compound  symmetry  system  theory  remark  result
Mg13Mn intermetallic  C2/m  (110) surface, t_film = 14.2 Å  HSE06  not the ground state  WF 3.72 eV
Ru9Ir7 intermetallic  P3m1  Pd on the Ru site (site 7 of 9), dopant: Pd, 3.7%  r²SCAN  -  cell length a 2.716 Å; lattice constant c 34.67 Å; mean distance between the dopant and its 12 nearest neighbours 2.705 Å; ΔV/V (per-atom volumes) 0.187 %
Sr2Ir2Si (strontium iridium silicide)  C2/c  (010) surface, t_film = 9.2 Å  r²SCAN  -  calculated electronic band gap 0.00 eV
CuCdGaS3 (copper cadmium gallium sulfide)  Cm  -  r2SCAN+SOC  doubtful  harmonic mean of the directional hole effective masses 0.415 m0
Ta5W6Mo intermetallic  Immm  (001) surface, t_film = 13.5 Å  HSEsol  doubtful: it includes the strain energy of another functional's geometry  surface energy per unit area 3.47 J/m^2
Sc4Pd2AuGa intermetallic  R-3m  Sn on the Ga site, 1 in every 4 substituted  SCAN+rVV10  -  density of electronic states g(E) within roughly 0.4 eV on either side of the Fermi level 0.609 states/eV per atom
MgCd4Zn2Te7 (magnesium cadmium zinc telluride)  Imm2  -  DD-r2SCANH  -  calculated max. energy gap near EF 2.027 eV; calculated HOMO-LUMO gap 2.027 eV
W4MoGe5Si5  P1  Bi on the Ge site (next to 2 Ge, 3 Si and 5 W), 1 in every 10 substituted  r²SCAN  -  substitution energy E_sub 3.24 eV
YMn2B2 (yttrium manganese boride)  I4/mmm  Ga on the B site, 1 in every 10 substituted  PBEsol+DMFT  -  max. long-lived d moment (PM state) 1.431 μB; largest instantaneous d-shell magnetic moment 2.374 μB
Li4CdN2 (lithium cadmium nitride)  C2/m  -  HSE06  -  strong optical absorption onset E_onset at 10 μm⁻¹ 2.763 eV; R(589 nm) 23.55 %; RI at 589 nm 2.885; extinction coefficient at 589 nm 0.001; RI at 193 nm 1.401; extinction coefficient at 193 nm 1.652
NiAu4Ag intermetallic  P4/mmm  -  EAM (force field)  -  G_VRH 33.40 GPa; aggregate Young's modulus Y (VRH) 93.07 GPa; elastic stiffness c11 204.1 GPa; elastic stiffness c12 107.7 GPa; elastic stiffness c13 133.7 GPa; elastic stiffness c33 155.8 GPa
Mg2CdZnSe4  I-42m  (100) surface, 5.9 Å film  HSE06  -  average nearest-neighbor distance 2.387 Å; geometric slab thickness excluding atomic radii 6.968 Å; minimum nearest-neighbour distance 2.275 Å
MoCu5  P4/mmm  (110) surface, 9.0 Å film  r2SCAN+D3(BJ)  -  surface energy per unit area 2.58 J/m^2
Sr2Zn3InAl4 intermetallic  C222  Ga on the Zn site (4-fold site), 1 in every 9 substituted  BEEF-vdW  -  density of electronic states g(E) within roughly 0.4 eV on either side of the Fermi level 0.327 states/eV per atom
Ir3Ni intermetallic  P-6m2  neutral Ir vacancy defect (next to 12 Ir), Ir-rich environment, 36 atoms per supercell  r2SCAN+SOC  doubtful: it includes the strain energy of another functional's geometry  formation enthalpy 0.86 eV
ZnCrNiO4 (zinc chromium nickel oxide)  Imma  S on the O site (next to 1 Cr, 2 Ni and 1 Zn), 1 in every 16 substituted  PBEsol  -  substitution energy E_sub 2.36 eV